monoclinic HfO2 (space group P21/c), As on O's site, on the O site with 3 Hf neighbours at a mean 2.08 Å, net spin 1 μB at charge +2 and 0 μB at charge +1, in a metastable form at charge +1 by r²SCAN (remark: it has rearranged away from the named sites; one charge is never the lowest (negative U); the host also self-traps holes; such energies were too low in their lab check) -> vertical emission energy if radiative (hole capture at charge +1) 1.15 eV, vertical photoionization energy (hole release from charge +2) 2.90 eV
alpha-quartz SiO2 (space group P3221), interstitial F next to interstitial H, net spin 1 μB at charge -1 and 0 μB at charge -2 by HSE (remark: one charge is never the lowest (negative U); the pair isn't bound at some charges; such energies were too low in their lab check) -> vertical emission energy if radiative (electron capture at charge -1) 0.07 eV, vertical photoionization energy (electron release from charge -2) 4.52 eV, vertical emission energy if radiative (hole capture at charge -2) 3.30 eV, vertical photoionization energy (hole release from charge -1) 7.75 eV
sapphire (Al2O3), P_O, net spin 0 μB at charge +3 and 1 μB at charge +2, in a metastable form at charge +3 by HSE (remark: it has rearranged away from the named sites; one charge is never the lowest (negative U); such energies were too low in their lab check) -> vertical emission energy if radiative (electron capture at charge +3) 2.31 eV, vertical photoionization energy (electron release from charge +2) 7.37 eV, vertical emission energy if radiative (hole capture at charge +2) 0.74 eV, vertical photoionization energy (hole release from charge +3) 5.80 eV
c-Si, nearest-neighbor Sb_Si–N_i pair, net spin 1 μB at charge +1 and 0 μB at charge 0 by HSE (remark: such energies were too low in their lab check) -> vertical emission energy if radiative (electron capture at charge +1) 0.26 eV, vertical photoionization energy (hole release from charge +1) 0.88 eV
4H-SiC, Tc_Si, on the hexagonal site of Si, net spin 1 μB at charge 0 and 0 μB at charge -1 by DD-r2SCAN (remark: such values missed their lab check) -> vertical emission energy if radiative (electron capture at charge 0) 0.66 eV, vertical photoionization energy (electron release from charge -1) 1.14 eV, vertical emission energy if radiative (hole capture at charge -1) 2.36 eV, vertical photoionization energy (hole release from charge 0) 2.84 eV
monoclinic Ga2O3, Te_O, on the O site with 3 Ga neighbours at a mean 1.91 Å, net spin 1 μB at charge +3 and 0 μB at charge +2 by HISS (remark: one charge is never the lowest (negative U); the host also self-traps holes; such values missed their lab check) -> vertical emission energy if radiative (hole capture at charge +2) 0.78 eV, vertical photoionization energy (hole release from charge +3) 3.25 eV
beta-Si3N4 (space group P6_3/m), Ti_i, net spin 2 μB at charge 0 and 1 μB at charge -1, in a metastable form at charge 0 by r²SCAN (remark: one charge is never the lowest (negative U); such energies were too low in their lab check) -> vertical emission energy if radiative (electron capture at charge 0) 1.20 eV, vertical photoionization energy (electron release from charge -1) 2.99 eV, vertical emission energy if radiative (hole capture at charge -1) 2.00 eV, vertical photoionization energy (hole release from charge 0) 3.79 eV
wurtzite GaN, Cr_Ga, net spin 2 μB at charge +1 and 3 μB at charge 0 by HISS (remark: such values missed their lab check) -> vertical emission energy if radiative (electron capture at charge +1) 1.17 eV, vertical photoionization energy (electron release from charge 0) 2.90 eV, vertical emission energy if radiative (hole capture at charge 0) 1.16 eV, vertical photoionization energy (hole release from charge +1) 2.89 eV